DFT results

r2SCAN gives Pa2GeS (space group P63/mmc) a bulk modulus of 120 GPa.
r2SCAN gives Mo3C2 (space group R-3c) a bulk modulus of 312 GPa.
PBEsol predicts that Pd7CoAs2 (space group I4/mmm) has a bulk modulus of 175 GPa.
r²SCAN+U gives Fe9O10 (space group P-1) a bulk modulus of 165 GPa.
r²SCAN+rVV10 predicts that Ca2Bi2P3O12Cl (space group P1) has a bulk modulus of 51 GPa.
r2SCAN gives Fe4Ti3Ge (space group Im-3m) a bulk modulus of 216 GPa.
r2SCAN gives Pd3Co2Fe11 (space group Pm-3m) a bulk modulus of 181 GPa.
r2SCAN gives Ca2AgP2O8 (space group P-1) a bulk modulus of 73 GPa.